Calculated properties

Formula, Space group, Case, Theory, "Refractive index at 470 nm, if that lies below the direct gap", "Birefringence at 470 nm, if that lies below the direct gap"
tetragonal sodium rhenate(VII) (NaReO4), "I4_1/a, #88", "gap: HSE06, wavelength: 470, thickness: 500", "r²SCAN with independent particles and HSE06's gap, at 470 nm", 2.00, 0.006